PBEsol + non-self-consistent spin-orbit coupling on rescaled r2SCAN geometries predicts that a freestanding 0.78-nm-diameter nanowire oriented along the [100] direction of tetragonal NbP [I41md] (10 atoms per repeat, as Nb5P5, 300 K, current along the wire) (remark: not checked against measurements) has a ballistic conductance (Fermi level shifted by -0.2 eV) of 4.43 G₀, a ballistic conductance (Fermi level shifted by -0.1 eV) of 2.73 G₀, a ballistic conductance (Fermi level shifted by +0.1 eV) of 3.97 G₀ and a ballistic conductance (Fermi level shifted by +0.2 eV) of 4.01 G₀.